Formula, Symmetry, System, Functional, Remark, Result
rutile GeO2 (P42/mnm) doped with Mo on 2.08% of the Ge sites (7.5×10²⁰ cm⁻³), -, "neutral dopants on a regular lattice, r2SCAN cell of the dopant-free crystal, SOC off", LAK on r2SCAN geometries, not checked against measurements, ⟨E⟩ − E_VBM of the lowest minority-spin Mo d conduction-band level 3.83 eV; onset of the lowest minority-spin Mo d-derived states in the conduction band above the VBM 3.71 eV; upper band edge of the lowest minority-channel Mo d state in the conduction band relative to the VBM 3.90 eV; percent occupancy of the lowest minority-spin Mo d resonant level in the conduction band 0.0 %; localization on Mo of the lowest minority-spin Mo d level in the CB 79 %
Ta4N3, "I4/mmm, no. 139", "interstitial chromium, vacancy-ordered rock-salt structure", DFT-r2SCAN, -, Cr Bader charge 0.07 e; μ(Cr) 0 μ_B; relaxation volume 12.8 Å3; minimum Cr-N distance 2.19 Å; minimum Cr-Ta distance 2.25 Å